Computed values

With r2SCAN+rVV10, we obtain for the reaction O-AlMeCl* + OH → O-AlMe(OH)* + Cl (ligand's substitution by a radical; following O-H* + AlMe2Cl → O-AlMeCl* + CH4; the grafted Al is bonded to one O and one OH of the surface) on α-cristobalite SiO2(101) with 4.9 single Si-OH groups per nm² (surface cell area 1.63 nm²) a ZPE(separated products) − ZPE(separated reactants) of 0.11 eV.
With r2SCAN+rVV10, we obtain for the etch step (*N)2(*NH)Si(NH2) + HF(g) + NH3(g) → (*N)2SiF(NH2)···*NH2 + NH3(g) (HF adding across the Si-N back bond (to *NH), with NH3 as the proton's relay) on amorphous Si3N4 with 4.3 NH2 and 4.3 NH per nm² (at the Si that starts bonded to N at 1.71, N at 1.71, N at 1.81 and N at 1.85 Å, 1.16 nm² cell) (remark: its edge-sharing tetrahedra may be unusually reactive; one patch of a glass that a learned potential made; one site of one small amorphous model; other bonds change too; the surface is metastable, as it has a lower form) a ΔE_ZPE (separated reactants → separated products) of 0.14 eV.
Calculations on the etch step (*Si)2(*SiH)SiH + H(g) → (*Si)2SiH2 + *SiH (H• breaking the Si-Si dimer bond; doped with P; P in place of a subsurface Si, two bonds from the site) on silicon (100) surface in the 2×1 reconstruction with one hydrogen atom at each end of every dimer (1.18 nm² supercell) with r2SCAN+rVV10 (remark: a state is metallic, and so sensitive to the k-mesh; for very heavy doping, and the dopant's effect is uncertain by about 0.1 eV) yield a vibrational zero-point correction to the product energy with respect to the infinitely separated reactants of 0.17 eV.
Calculations on the reaction Cl* + H* → HCl(g) (recombinative desorption) at two top atoms that face each other across a trough (Al-Cl and As-H) on otherwise clean AlAs(110) surface (1.36 nm² surface cell) with r2SCAN+rVV10 yield a ZPE change from reactants to separated products of -0.06 eV.
With r2SCAN+rVV10, we obtain for the reaction O-SiH2(NHtBu)* + H2O → O-SiH2(OH)* + tBuNH2 (co-reactant's ligand exchange; following O-H* + SiH2(NHtBu)2 → O-SiH2(NHtBu)* + tBuNH2; the grafted Si is bonded to two O of the surface) on hydroxylated monoclinic HfO2(-111), with 2.3 terminal OH and 2.3 bridging OH per nm² (1.31 nm² cell) (remark: other bonds change too) a ZPE(separated products) − ZPE(separated reactants) of 0.11 eV.
Calculations on the reaction In-O + HF → In-F + H-O of one molecule with one In-O bond in InGaZnO4 in the amorphous state (attack at the In of one InO6 unit, on a typical 2.13 Å bond whose leaving O is linked to 1 Ga and 2 In at 98° and 136° to it) with r2SCAN+rVV10 (remark: a learned potential made the glass; other bonds change too; the molecule falls apart with no barrier; the attacked bond doesn't fully break) yield a ΔZPE of reaction (vs. free molecule + bare glass) of 0.10 eV.
Calculations on the etch step XeF2(g) → F (on 3 Ta) + XeF (near the surface, with no covalent bond to it) (XeF2 breaking its Xe-F bond) on bare θ-TaN(0001), ending in Ta (0.89 nm² cell) with r2SCAN+rVV10 (remark: its electronic state is in doubt; the surface is metastable, as it has a lower form) yield a zero-point contribution to the reaction energy, referenced to the separated reactants and taken to the product of 0.01 eV.
With r2SCAN+rVV10, we obtain for the reaction GeH3C4H9(g) → GeH2C4H9* + H* (dissociative adsorption) at neighbouring atoms of two dimers in one row (bare Ge and bare Ge) on adsorbate-free Ge(001)-(2×1) (surface cell area 2.56 nm²) (remark: a state with two lone dangling bonds may have a lower, spin-polarized form) a ΔE_ZPE of the product state, referenced to the separated reactants of 0.00 eV.
Calculations on the reaction Cl* + H* → HCl(g) (recombinative desorption) at two bonded surface atoms (Ga-Cl and N-H) on otherwise bare GaN(11-20) (surface cell area 1.14 nm²) with r2SCAN+rVV10 (remark: other bonds change too) yield a difference in zero-point energy between the separated products and the reactant state (products minus reactant) of -0.16 eV.
Calculations on the reaction Si-O + HBr → Si-Br + H-O of one molecule with one Si-O bond in amorphous MgSiO3 (at one 1.62 Å bond picked as typical, with the attacked Si bonded to 4 O, and the leaving O to 1 Si and 2 Mg at angles of 100° and 141° to the bond) with r2SCAN+rVV10 (remark: a learned potential made the glass; other bonds change too; the molecule falls apart with no barrier; the attacked bond doesn't fully break; includes a lasting rearrangement of the glass) yield a ΔZPE of reaction (vs. free molecule + bare glass) of 0.15 eV.
With r2SCAN+rVV10, we obtain for the etch step (*Cl)(*PCl)GaCl2 → the surface without it + GaCl3(g) (GaCl3 leaving; once the site has reacted with 3 Cl2) on bare GaP(110) surface (surface unit cell of 1.25 nm²) a ZPE correction to the reaction energy toward the non-interacting products of -0.04 eV.
Calculations on the reaction Ga-O + HF → Ga-F + H-O of one molecule with one Ga-O bond in Ga2O3 in the amorphous state (one typical bond, r = 1.9 Å, θ(Ga–O–Ga) = 101°/137° to it, nearest neighbors of attacked Ga: 4 O, of leaving O: 3 Ga) with r2SCAN+rVV10 (remark: a learned potential made the glass; other bonds change too; the molecule falls apart with no barrier; includes a lasting rearrangement of the glass) yield a ΔZPE of reaction (vs. free molecule + bare glass) of 0.12 eV.
With r2SCAN+rVV10, we obtain for the reaction OH* + H2S → SH* + H2O (surface group's replacement) on hydroxylated bixbyite In2O3(111), with 3.4 bridging OH per nm² (1.78 nm² cell) (remark: the product isn't quite the equation's) a ZPE(separated products) − ZPE(separated reactants) of 0.06 eV.